With AMSET without the carriers' screening of phonons (r2SCAN's bands fitted to HSE06's, with spin-orbit coupling), we obtain for tetragonal GeMg2P4Si in #82 a POP share of the total electron scattering rate at 900 K (pure crystal) of 91 %, an AMSET n-type PF_best/PF_worst at 900 K and the optimal doping for the best axis of 1.3, an n-type PF_max at 900 K (AMSET, best axis) of 26.8 μW/(cm K²), an electrical conductivity σ calculated with AMSET for 10¹⁹ cm⁻³ electron doping at 900 K of 50 S/cm and a μ_n from AMSET at 900 K and 10¹⁹ electrons/cm³ of 31 cm²/Vs. With AMSET without the carriers' screening of phonons (r2SCAN's bands fitted to HSE06's, with spin-orbit coupling), we obtain for orthorhombic Ag2BiO3 in #34 a POP share of the total electron scattering rate at 900 K (pure crystal) of 73 %, an AMSET n-type PF_best/PF_worst at 900 K and the optimal doping for the best axis of 1.7, an n-type PF_max at 900 K (AMSET, best axis) of 1.7 μW/(cm K²), an electrical conductivity σ calculated with AMSET for 10¹⁹ cm⁻³ electron doping at 900 K of 1 S/cm and a μ_n from AMSET at 900 K and 10¹⁹ electrons/cm³ of 0.0 cm²/Vs.